{"compound": "BaAu8Cu4", "space_group": "C2/m", "system": "neutral Au-on-Cu antisite, 26-atom cell", "method": "DFT (PBEsol)", "remark": "doubtful", "electronic density of states near the Fermi level (within about 0.4 eV) [states/eV per atom]": 0.258}
{"compound": "2H-tantalum disulfide", "method": "DFT (LDA)", "electronic density of states near the Fermi level (within about 0.4 eV) [states/eV per atom]": 0.655}
{"compound": "Ag4Al3", "space_group": "R3, No. 146", "system": "neutral interstitial hydrogen atom, supercell of 28 atoms", "method": "DFT (PBEsol)", "electronic density of states near the Fermi level (within about 0.4 eV) [states/eV per atom]": 0.295}
{"compound": "La3P2", "space_group": "R-3m, No. 166", "system": "neutral lanthanum vacancy defect (3-fold site), supercell of 35 atoms", "method": "r2SCAN+SOC", "electronic density of states near the Fermi level (within about 0.4 eV) [states/eV per atom]": 0.799}
{"compound": "Ir2Rh7", "space_group": "P-31m, No. 162", "method": "vdW-DF-C09", "electronic density of states near the Fermi level (within about 0.4 eV) [states/eV per atom]": 1.279}
{"compound": "Sr2RhNi3Sb4", "space_group": "P-4m2", "method": "BEEF-vdW", "electronic density of states near the Fermi level (within about 0.4 eV) [states/eV per atom]": 0.627}
{"compound": "Ru3Ir2Co", "space_group": "P-3m1", "method": "DFT (r2SCAN)", "electronic density of states near the Fermi level (within about 0.4 eV) [states/eV per atom]": 0.989, "spin polarization near the Fermi level [%]": -7.80, "highest spin moment of any atom [μ_B]": 1.981}
{"compound": "SrMg3Hf2Zr2Sb8", "space_group": "C2/m", "method": "hybrid DFT (HSE06)", "remark": "doubtful", "electronic density of states near the Fermi level (within about 0.4 eV) [states/eV per atom]": 0.186}
{"compound": "Cu2Pd8Pt", "space_group": "C2/m, No. 12", "method": "AM05", "electronic density of states near the Fermi level (within about 0.4 eV) [states/eV per atom]": 1.404}
{"compound": "Ca2Al3Si4", "space_group": "P21, No. 4", "method": "hybrid DFT (HSE06)", "electronic density of states near the Fermi level (within about 0.4 eV) [states/eV per atom]": 0.283}
{"compound": "Al2B3As3Sb2", "space_group": "C2, No. 5", "method": "HSE12", "electronic density of states near the Fermi level (within about 0.4 eV) [states/eV per atom]": 0.015}
{"compound": "MgTi4S8", "space_group": "R-3m, No. 166", "system": "chlorine replacing sulfur (3-fold site), 1 out of 32", "method": "vdW-DF3-opt1", "electronic density of states near the Fermi level (within about 0.4 eV) [states/eV per atom]": 0.511}
{"compound": "beta-tungsten", "system": "palladium substitutional (12-fold site), 1 out of 32", "method": "DFT (PBEsol)", "electronic density of states near the Fermi level (within about 0.4 eV) [states/eV per atom]": 0.493}
{"compound": "famatinite (Cu3SbS4)", "method": "DFT (LDA)", "electronic density of states near the Fermi level (within about 0.4 eV) [states/eV per atom]": 0.290}
{"compound": "MgY4AuZn2", "space_group": "R-3m, No. 166", "method": "DFT (r2SCAN)", "electronic density of states near the Fermi level (within about 0.4 eV) [states/eV per atom]": 0.688}
{"compound": "ZrPdZn11", "space_group": "P-1", "method": "r2SCAN+D3(BJ)-ATM", "electronic density of states near the Fermi level (within about 0.4 eV) [states/eV per atom]": 0.284}